When Fe2RbCl6 (space group #5) is calculated with r2SCAN+U+rVV10 shifted to the HSE06 gap, the refractive index at 589 nm for light polarized at 6° to a is 1.78, the principal refractive index at 589 nm (axis nearly normal to the ab plane) is 1.81 and the refractive index along the b axis at 589 nm is 1.86.

We ran r2SCAN shifted to the HSE06 gap on Li8Sb2S (space group #71) and found that its refractive index for 589 nm light polarised parallel to the a-axis is 2.87, its refractive index along the b axis at 589 nm is 3.27 and its refractive index along the c axis at 589 nm is 3.00.

We ran r2SCAN+U shifted to the HSE06 gap on PdNiNa2F8 (space group #65) and found that its refractive index for 589 nm light polarised parallel to the a-axis is 1.67, its refractive index along the b axis at 589 nm is 1.63 and its refractive index along the c axis at 589 nm is 1.75.

We ran r2SCAN shifted to the HSE06 gap with spin–orbit coupling on Bi3LiO4Br2 (space group #38) and found that its refractive index for 589 nm light polarised parallel to the a-axis is 2.47, its refractive index along the b axis at 589 nm is 2.48 and its refractive index along the c axis at 589 nm is 2.29.

We ran r2SCAN shifted to the HSE06 gap on CaB4S7 (space group #31) and found that its refractive index for 589 nm light polarised parallel to the a-axis is 2.55, its refractive index along the b axis at 589 nm is 2.51 and its refractive index along the c axis at 589 nm is 2.54.

When C6H5Cu2N5 (space group P21/c) is calculated with r2SCAN+rVV10 shifted to the HSE06 gap, the refractive index n for 589 nm light polarised at 14° to the c axis is 1.87, the refractive index along the b axis at 589 nm is 2.09 and the refractive index at 589 nm for light polarized at 12° to a is 2.25.

When Bi3Sr5H (space group #140) is calculated with r2SCAN shifted to the HSE06 gap with spin–orbit coupling, the no(589 nm) is 3.67 and the refractive index along the c axis at 589 nm is 3.73.

When CsNpF8 (space group P4/nmm) is calculated with r2SCAN shifted to the HSE06 gap with spin–orbit coupling, the no(589 nm) is 1.92 and the refractive index along the c axis at 589 nm is 1.94.

When ZnBeGe2As4 (space group #82) is calculated with r2SCAN shifted to the HSE06 gap, the no(589 nm) is 4.11 and the refractive index along the c axis at 589 nm is 4.18.

We ran r2SCAN shifted to the HSE06 gap on Tm4Te4O26S4 (space group #2) and found that its index of refraction at 589 nm along a principal axis tilted 30° from b is 1.75, its refractive index at 589 nm for light polarized at 18° to a is 1.81 and its refractive index n for 589 nm light polarised at 11° to the c axis is 1.85.

We ran r2SCAN+rVV10 shifted to the HSE06 gap on KTlGa2I4 (space group P2/m) and found that its principal refractive index at 589 nm (axis nearly normal to the ab plane) is 2.57, its refractive index at 589 nm for light polarized at 6° to a is 2.59 and its refractive index along the b axis at 589 nm is 2.59.

When CdLiRbS2 (space group #119) is calculated with r2SCAN+rVV10 shifted to the HSE06 gap, the no(589 nm) is 2.17 and the refractive index along the c axis at 589 nm is 2.14.

When Nb7LaO19 (space group #150) is calculated with r2SCAN shifted to the HSE06 gap, the no(589 nm) is 2.37 and the refractive index along the c axis at 589 nm is 2.44.

When LaTlLi2Br6 (space group #146) is calculated with r2SCAN shifted to the HSE06 gap with spin–orbit coupling, the no(589 nm) is 1.96 and the refractive index along the c axis at 589 nm is 1.92.

We ran r2SCAN shifted to the HSE06 gap on La4YN5 (space group I4) and found that its no(589 nm) is 3.33 and its refractive index along the c axis at 589 nm is 3.06.

We ran r2SCAN shifted to the HSE06 gap on Fe4TiSi3 (space group #123) and found that its no(589 nm) is 4.49 and its refractive index along the c axis at 589 nm is 5.94.

We ran r2SCAN shifted to the HSE06 gap on AlCaBaF7 (space group #13) and found that its refractive index at 589 nm for light polarized at 28° to a is 1.47, its refractive index along the b axis at 589 nm is 1.47 and its refractive index n for 589 nm light polarised at 14° to the c axis is 1.48.

When TaWO5 (space group C2/c) is calculated with r2SCAN+U shifted to the HSE06 gap, the refractive index along the c axis at 589 nm is 2.38, the refractive index along the b axis at 589 nm is 2.52 and the refractive index at 589 nm normal to the bc plane is 2.94.

We ran r2SCAN+rVV10 shifted to the HSE06 gap on SeS2 (space group P1) and found that its refractive index at 589 nm for light polarized at 6° to a is 2.29, its index of refraction at 589 nm along a principal axis tilted 16° from b is 2.62 and its principal refractive index at 589 nm (axis nearly normal to the ab plane) is 2.66.

In the lab, MnPb9Ca5Si9O33 (P-6) shows a refractive index of 1.91 (ganomalite, at 589 nm, in the basal plane) and a refractive index of 1.945 (ganomalite, at 589 nm, along c). We ran r2SCAN+U shifted to the HSE06 gap on MnPb9Ca5Si9O33 (space group #174) and found that its no(589 nm) is 1.92 and its refractive index along the c axis at 589 nm is 1.93.

We ran r2SCAN+rVV10 shifted to the HSE06 gap on ULiI4Br2 (space group #12) and found that its refractive index at 589 nm for light polarized at 39° to a is 2.40, its refractive index along the b axis at 589 nm is 2.80 and its refractive index n for 589 nm light polarised at 43° to the c axis is 2.87.

When CoP3O9 (space group #2) is calculated with r2SCAN+U shifted to the HSE06 gap, the index of refraction at 589 nm along a principal axis tilted 31° from b is 1.70, the refractive index at 589 nm for light polarized at 30° to a is 1.75 and the refractive index n for 589 nm light polarised at 56° to the c axis is 2.11.

When SrPdS2O8 (space group #148) is calculated with r2SCAN shifted to the HSE06 gap, the no(589 nm) is 1.81 and the refractive index along the c axis at 589 nm is 1.80.

When Ti2VO6 (space group Pnnm) is calculated with r2SCAN+U shifted to the HSE06 gap, the refractive index for 589 nm light polarised parallel to the a-axis is 2.36, the refractive index along the b axis at 589 nm is 2.54 and the refractive index along the c axis at 589 nm is 2.33.